DFT results

With SevenNet-l3i5 (machine-learned potential), we obtain for BaSr$_3$O$_3$ (#44) an isotropic shear modulus μ (Hill approximation) of 11.42 GPa, a Hill-averaged Young's modulus of 31.40 GPa, an ω$_{max}$(Γ) of the simulation cell of 328.3 cm-1, a configurational energy (R3m ordering taken as zero) of 1.603 meV per atom, an isotropic Poisson ratio (VRH) of 0.375 and a longitudinal sound velocity v$_l$ (polycrystalline) of 3.892 km s⁻¹.

Calculations on Li$_2$SnSe$_2$Te (#36) (pressure: 0.5 GPa) with r²SCANh yield a theoretical energy band gap of 2.34 eV.